Task: estimate the DFT (PBEsol) result for a thin film exposing the (10-10) face of AuCuSn2 (~7 Å thick, outermost Sn replaced by Ge).
Answer: electron work function 4.5 eV

Q: What does rev-vdW-DF2 give for the As_S defect in Pt2SSe2Te (P3m1) (site fraction 1/4)?
A: The ΔE_sub is 0.3 eV.

Task: estimate the PBE+D3(BJ) result for a sheet of WSSe (R3m) (2 layers) (remark: doubtful).
Answer: CBM depth below vacuum 3.3 eV

Q: What does optB88-vdW give for a 2D form of NbSnS4 (P2/m) (number of layers: 1)?
A: The density of states within about 0.2 eV of the Fermi energy is 0.473 states/eV per atom.

Q: What does r2SCAN+rVV10 give for the (11-20) surface of NaMoSO (R3m) (6.1 Å film)?
A: The IP is 3.1 eV.

Q: What does DFT (PBE) give for the (110) surface of anatase-type ZrO2 (I41/amd) (5.6 Å film)?
A: The CBM depth below vacuum is 2.7 eV.
Measurements on ZrO2 (phase not stated) find an electron affinity of 2.5 eV.

Task: estimate the DFT (PBEsol) result for the H_O defect (site 3 of 6) in MgZnO2 (Cm) (site fraction 1/18).
Answer: theoretical largest energy gap near the Fermi level 2.369 eV and theoretical E_LUMO − E_HOMO 0.000 eV
When Mg0.5Zn0.5O (alloy) is measured, the band gap is 4.5 eV (film, metastable solid solution).

Task: estimate the DFT-LDA result for a neutral H interstitial in Sn2Si4C5Ge (P3m1) (36-atom cell, from the pure elements) (remark: doubtful: it includes the strain energy of another functional's geometry).
Answer: formation energy 0.3 eV

Q: What does PBE+D3(BJ) give for Ge2CO2 (I-4m2)?
A: The theoretical largest energy gap near the Fermi level is 1.425 eV and the theoretical E_LUMO − E_HOMO is 1.425 eV.

Q: What does B3LYP give for WMoO6 (P4cc)?
A: The theoretical band gap is 2.3 eV.

Task: estimate the DFT-LDA result for Hf2ZrSnO8 (I-42m) (remark: doubtful: it includes the strain energy of another functional's geometry).
Answer: formation energy referenced to the P-4m2 phases of HfZrO4 and HfSnO4 -10.13 meV per atom

Task: estimate the HSE06@PBE result for the N_O defect (site 3 of 3) in HfSn3O8 (C2/m) (site fraction 1/16) (remark: doubtful).
Answer: theoretical largest energy gap near the Fermi level 3.090 eV